{"formula": "Sc2MgGa2", "sg": "P4/mbm", "xc": "r²SCAN", "calculated density [g/cm^3]": 4.24, "ΔE vs. competing phases [meV/atom]": -13, "atomization energy per atom [eV per atom]": 3.66, "density of states at the Fermi level [per eV per atom]": 0.63}
{"formula": "NaBaP", "sg": "P-62m", "xc": "r²SCAN", "ε(0)": 18.1}
{"formula": "SrBi2Al2O7", "sg": "I4/mmm", "xc": "HSE06", "computed electronic band gap [eV]": 3.60}
{"formula": "Hf2P3Se", "sg": "P4mm", "xc": "r²SCAN", "enthalpy of formation [eV per atom]": -1.08}
{"formula": "La3Ge2IBr2", "sg": "C2/m", "xc": "r2SCAN+rVV10", "volume [Å3/atom]": 30.9}
{"formula": "tetragonal TlInSe2", "sg": "I4/mcm", "case": "temperature: 600, doping: 19", "xc": "r²SCAN", "conductivity effective mass m*c for 10¹⁹ cm⁻³ n-type doping at 600 K [m₀]": 0.49, "Fermi surface complexity factor at an electron concentration of 10¹⁹ cm⁻³ and 600 K": 1.1, "doping-optimised n-type power factor along the most favourable axis at 600 K for a 10 fs scattering time [μW/(cm K²)]": 20.7, "hole conductivity effective mass at 600 K and a carrier concentration of 10¹⁹ cm⁻³ [m₀]": 0.53, "hole Fermi-surface complexity factor (carrier density 10¹⁹ cm⁻³, T = 600 K)": 1.1, "doping-optimized p-type power factor along the most favorable axis at 600 K for a 10 fs scattering time [μW/(cm K²)]": 11.6}
{"formula": "ZnTe", "xc": "r²SCAN", "bulk elastic modulus [GPa]": 50, "expt.": "bulk modulus = 51 GPa (zincblende)"}
{"formula": "Li2MoO3(OH)2", "sg": "Cc", "xc": "HSE06", "computed direct gap Eg^dir [eV]": 4.44}